Simulation summary

Formula, Space group, System, Functional, Remark, Net spin moment of the cell [μB], Largest spin moment on one atom [μB]
CaPdF5, C2/c, "oxygen incorporated on the fluorine sublattice (O_{F}) (site 1 of 3), 5% O", DFT-r2SCAN, "doubtful: a missing or small moment may come from starting with too little spin, or none", 1, 0.659
Si2C3, Cm, "nitrogen incorporated on the carbon sublattice (N_{C}) (site 6 of 6), 1 in 30", DFT-r2SCAN, doubtful: the cell isn't fully relaxed, 1, 0.353
orthorhombic CuGeO3, Pmma, "Pb substituting for Ge, 1 in 8", rVV10, "not the ground state; doubtful: the moment doesn't fit the electron count, so bands are partly filled on this k-mesh", 7.743, 0.630
Mg3BN3, P63/mmc, "Pt substituting for B, 1 in 6", MS-PBEl, -, 1, 0.392